Formula & Space group & Case & Method & Remark & Result \\
\hline
KLiGeCl6 & F-43m & - & LDA+SOC & - & lowest ω_opt(Γ) (< 0 if imaginary) -185.9 1/cm \\
InMnNO & Pmc2₁ & cell parameters taken from MgInNO & r²SCAN & - & lowest ω_opt(Γ) (< 0 if imaginary) 63.62 1/cm \\
BaCu2Al & R-3m & - & PET-MAD-S 1.6 (machine-learned potential) & - & lowest ω_opt(Γ) (< 0 if imaginary) 51.90 1/cm \\
Ge₂S₃SeSn₂ & Cm & (001) plane strained biaxially by -1% & PET-OMat-S (machine-learned potential) & - & lowest ω_opt(Γ) (< 0 if imaginary) 57.94 1/cm \\
Cd₄Mg₂S₃Se₃ & Cm & - & HSE06 & - & lowest ω_opt(Γ) (< 0 if imaginary) 46.93 1/cm \\
TiIrRhAl6 & P4mm & - & PET-OMat-S (machine-learned potential) & - & lowest ω_opt(Γ) (< 0 if imaginary) 84.83 1/cm \\
Cd₃SSe₃TeZn₂ & Cm & - & HSE12s & - & lowest ω_opt(Γ) (< 0 if imaginary) 36.48 1/cm \\
RhCu5 & Cmmm & +1.8% shear strain between [100] and [001] & PET-MAD-S 1.6 (machine-learned potential) & - & lowest ω_opt(Γ) (< 0 if imaginary) 138.4 1/cm \\
CdMgSe₃TeZn₂ & Cm & sheared by +2.25% between the [010] and [001] axes & PBEsol & - & lowest ω_opt(Γ) (< 0 if imaginary) 52.26 1/cm \\
chalcopyrite AgInSe₂ & I4̄2d & - & PET-MAD-S 1.6 (machine-learned potential) & - & lowest ω_opt(Γ) (< 0 if imaginary) 13.28 1/cm \\
GePb₃Si₁₀ & R3m & - & MACE-MPA-0 (machine-learned potential) & - & lowest ω_opt(Γ) (< 0 if imaginary) 16.38 1/cm \\
Al₂Fe₃Ga & P4/mmm & (001) plane strained biaxially by -1.2% & r²SCAN & doubtful: it relaxed to a cell whose proportions differ from the given one's by over 8% & lowest ω_opt(Γ) (< 0 if imaginary) -106.0 1/cm \\
K2BeGeTe4 & I-4 & +3% biaxial strain in the (001) plane, other dimensions held & PBEsol & - & lowest ω_opt(Γ) (< 0 if imaginary) 29.36 1/cm; direction-averaged optical dielectric constant 7.972; directionally averaged long-wavelength refractive index 2.823 \\
AlC₂MoNb₂ & P6₃mc & - & PET-OMAD-S (machine-learned potential) & - & lowest ω_opt(Γ) (< 0 if imaginary) 63.22 1/cm \\
Cs2SrMnI2Br4 & I4/mmm & - & PBEsol & - & lowest ω_opt(Γ) (< 0 if imaginary) -27.99 1/cm \\
AgIn2AsTe2 & I-4m2 & - & PBEsol & - & lowest ω_opt(Γ) (< 0 if imaginary) 29.71 1/cm \\